Zn$_3$MgSe$_4$ (P$\bar{4}$3m), bismuth at the magnesium position, an ordered alloy by hybrid DFT (HSE06) (remark: a further charge may be stable) → lowest stable charge state q 0.00 e